Computed values

When a neutral vacancy on the Ni sublattice in ScNi2 (space group Fd-3m) (Ni-rich limit, 24-atom supercell) is calculated with DFT (LDA) (remark: doubtful: it includes the strain energy of another functional's geometry), the defect formation enthalpy ΔHf is 2.53 eV.

We ran SevenNet-0 (machine-learned potential) on neutral H at an interstitial site in LaIn3 (space group Pm-3m) (La-rich limit, 32-atom supercell) and found that its defect formation enthalpy ΔHf is 0.23 eV.

We ran DFT (LDA) on a neutral vacancy on the In sublattice in Y3ScIn2N6 (space group Pmmm) (24-site supercell, all Δμ = 0 relative to the elemental phases) (remark: doubtful: it includes the strain energy of another functional's geometry) and found that its defect formation enthalpy ΔHf is 4.23 eV.

When neutral O at an interstitial site in LaYCl6 (space group P-6) (24-site supercell, all Δμ = 0 relative to the elemental phases) is calculated with AM05 (remark: doubtful: it includes the strain energy of another functional's geometry), the defect formation enthalpy ΔHf is 0.70 eV.

When neutral Cu at an interstitial site in wurtzite MgO (space group P6_3mc) (Mg-rich limit, 36-atom supercell) is calculated with DFT-PBEsol, the defect formation enthalpy ΔHf is 5.22 eV.

We ran DFT-PBEsol on the neutral In self-interstitial in ScCu3In2O6 (space group C2/m) (36-site supercell, all Δμ = 0 relative to the elemental phases) and found that its defect formation enthalpy ΔHf is 2.51 eV.

We ran DFT-PBEsol on a neutral Cd-on-Se antisite in zinc-blende CdSe (space group F-43m) (32-atom cell, Cd-rich) and found that its defect formation enthalpy ΔHf is 2.54 eV.

When the neutral Mg self-interstitial in B4 MgSe (Mg-rich limit, 36-atom supercell) is calculated with DFT-PBEsol, the defect formation enthalpy ΔHf is 2.51 eV.